DFT results

[rev-vdW-DF2] MoOCl4 on Si-precovered (8.9 nm⁻²), Si-terminated Mo3Si(110), surface cell area 1.35 nm² (remark: an adsorbed state may be short-lived; it may split as it lands): shortest interfacial Mo–Si bond, adsorbate Mo to surface Si = 3.15 Å, shortest interfacial Cl–Si bond, adsorbate Cl to surface Si = 2.22 Å, shortest interfacial O–Si bond, adsorbate O to surface Si = 1.65 Å, maximum Mo-Cl bond length within the adsorbate = 2.51 Å, r(Mo–O) within the adsorbate = 1.93 Å